DFT results

According to r2SCAN+rVV10, a full inhibitor layer of (diethylamino)trimethylsilane (bound by SiMe3(NEt2) → SiC7H18N* + ½ H2) on clean W(110) surface (1.48 nm² cell, 2.0 molecules per nm²) has a diameter of the widest opening once the most weakly held molecule is removed of 6.2 Å, a fraction of the surface covered by the molecules' van der Waals spheres of 0.94, a diameter of the widest opening of 1.3 Å and a mean height of the molecules' top atoms above the surface of 5.5 Å.

According to r2SCAN+rVV10, a full inhibitor layer of butanal (bound by butanal + H* → C4H9O*) on β-phase Si3N4(0001) covered by 6.0 OH and 6.0 NH per nm² (1.50 nm² cell, 6.0 molecules per nm²) (remark: the slab has a lower form; this layer may not form) has a diameter of the widest opening once the most weakly held molecule is removed of 2.1 Å, a fraction of the surface covered by the molecules' van der Waals spheres of 1, a diameter of the widest opening of 0.3 Å and a mean height of the molecules' top atoms above the surface of 5.5 Å.

At the r2SCAN+rVV10 level, a full inhibitor layer of 1,2,4-triazole (bound by triazole → C2H2N3* + ½ H2) on clean Cu(111) surface (1.48 nm² cell, 5.4 molecules per nm²) shows a diameter of the widest opening once the most weakly held molecule is removed of 1.5 Å, a fraction of the surface covered by the molecules' van der Waals spheres of 0.95, a diameter of the widest opening of 0.9 Å and a mean height of the molecules' top atoms above the surface of 3.9 Å.

At the r2SCAN+rVV10 level, a full inhibitor layer of HCOOH (bound by HCOOH → CHO2* + ½ H2) on clean TiN (100) facet (1.78 nm² cell, 5.6 molecules per nm²) (remark: its electronic state is in doubt) shows a diameter of the widest opening once the most weakly held molecule is removed of 2.9 Å, a fraction of the surface covered by the molecules' van der Waals spheres of 0.81, a diameter of the widest opening of 1.7 Å and a mean height of the molecules' top atoms above the surface of 3.7 Å.

According to r2SCAN+rVV10, a full inhibitor layer of 1,3-diisopropylimidazol-2-ylidene (bound by IiPr → C9H15N2* + ½ H2) on bare Mo(110) (1.54 nm² cell, 2.0 molecules per nm²) has a diameter of the widest opening once the most weakly held molecule is removed of 5.8 Å, a fraction of the surface covered by the molecules' van der Waals spheres of 0.93, a diameter of the widest opening of 1.4 Å and a mean height of the molecules' top atoms above the surface of 5.3 Å.

According to r2SCAN+rVV10, a full inhibitor layer of pyrrole (bound by pyrrole + OH* → C4H4N* + H2O) on amorphous Al2O3 film surface with an areal OH density of 7.2/nm² (1.11 nm² cell, 2.7 molecules per nm²) (remark: one patch of a glass that a learned potential made; sensitive to the site; the slab has a lower form; this layer may not form) has a diameter of the widest opening once the most weakly held molecule is removed of 5.8 Å, a fraction of the surface covered by the molecules' van der Waals spheres of 0.63, a diameter of the widest opening of 4.7 Å and a mean height of the molecules' top atoms above the surface of 2.5 Å.

At the r2SCAN+rVV10 level, a full inhibitor layer of aniline (bound by aniline → C6H6N* + H*) on clean amorphous HfO2 (1.19 nm² cell, 1.7 molecules per nm²) (remark: one patch of a glass that a learned potential made) shows a diameter of the widest opening once the most weakly held molecule is removed of 6.1 Å.

At the r2SCAN+rVV10 level, a full inhibitor layer of acetic acid (bound by AcOH + OH* → C2H3O2* + H2O) on disordered RuO2 layer on Ru(0001), with 3.8 OH per nm² (a model of ruthenium's native oxide) (1.57 nm² cell, 3.8 molecules per nm²) (remark: one patch of a glass that a learned potential made; sensitive to the site) shows a diameter of the widest opening once the most weakly held molecule is removed of 4.7 Å, a fraction of the surface covered by the molecules' van der Waals spheres of 0.63, a diameter of the widest opening of 4.7 Å and a mean height of the molecules' top atoms above the surface of 2.7 Å.

According to r2SCAN+rVV10, a full inhibitor layer of p-toluidine (bound by toluidine + OH* → C7H8N* + H2O) on amorphous SiO2 film surface with an areal OH density of 4.1/nm² (1.45 nm² cell, 3.4 molecules per nm²) (remark: one patch of a glass that a learned potential made; the full layer is unfavourable at 200 °C and 100 Pa; the slab has a lower form; this layer may not form) has a diameter of the widest opening once the most weakly held molecule is removed of 3.7 Å, a fraction of the surface covered by the molecules' van der Waals spheres of 0.85, a diameter of the widest opening of 3.5 Å and a mean height of the molecules' top atoms above the surface of 4.8 Å.

According to r2SCAN+rVV10, a full inhibitor layer of acetic acid (bound by AcOH + OH* → C2H3O2* + H2O) on Mo native oxide, modeled as a-MoO3 with 4.1 OH/nm² (1.46 nm² cell, 4.1 molecules per nm²) (remark: one patch of a glass that a learned potential made; the full layer is unfavourable at 200 °C and 100 Pa) has a diameter of the widest opening once the most weakly held molecule is removed of 3.4 Å, a fraction of the surface covered by the molecules' van der Waals spheres of 0.68, a diameter of the widest opening of 3.6 Å and a mean height of the molecules' top atoms above the surface of 1.6 Å.

At the r2SCAN+rVV10 level, a full inhibitor layer of FC6H4NH2 (bound by FC6H4NH2 → C6H5NF* + ½ H2) on clean Ru(0001) surface (1.57 nm² cell, 2.5 molecules per nm²) shows a diameter of the widest opening once the most weakly held molecule is removed of 4.0 Å, a fraction of the surface covered by the molecules' van der Waals spheres of 0.88, a diameter of the widest opening of 2.0 Å and a mean height of the molecules' top atoms above the surface of 3.8 Å.

According to r2SCAN+rVV10, a full inhibitor layer of butanethiol (bound by BuSH + OH* → C4H9S* + H2O) on amorphous WO3 with 4.1 OH per nm² (a model of tungsten's native oxide) (1.46 nm² cell, 4.1 molecules per nm²) (remark: one patch of a glass that a learned potential made; the full layer is unfavourable at 200 °C and 100 Pa; this layer may not form) has a diameter of the widest opening once the most weakly held molecule is removed of 4.8 Å, a fraction of the surface covered by the molecules' van der Waals spheres of 0.91, a diameter of the widest opening of 2.0 Å and a mean height of the molecules' top atoms above the surface of 4.6 Å.

According to r2SCAN+rVV10, a full inhibitor layer of (dimethylamino)trimethylsilane (bound by SiMe3(NMe2) + H* → SiC3H9* + C2H7N) on wurtzite-type CoO(0001) surface with a bridging OH coverage of 5.7 nm⁻² (model of the native oxide of Co) (1.40 nm² cell, 2.8 molecules per nm²) (remark: this layer may not form) has a diameter of the widest opening once the most weakly held molecule is removed of 5.4 Å, a fraction of the surface covered by the molecules' van der Waals spheres of 0.92, a diameter of the widest opening of 0.7 Å and a mean height of the molecules' top atoms above the surface of 3.5 Å.

According to r2SCAN+rVV10, a full inhibitor layer of ethanol (bound by EtOH → C2H5O* + H*, opening a bond of the surface) on silicon (100) surface, 2×1 dimer reconstruction, with one hydrogen atom on each dimer atom (1.18 nm² cell, 3.4 molecules per nm²) (remark: this layer may not form) has a diameter of the widest opening once the most weakly held molecule is removed of 4.4 Å, a fraction of the surface covered by the molecules' van der Waals spheres of 0.64, a diameter of the widest opening of 3.0 Å and a mean height of the molecules' top atoms above the surface of 4.4 Å.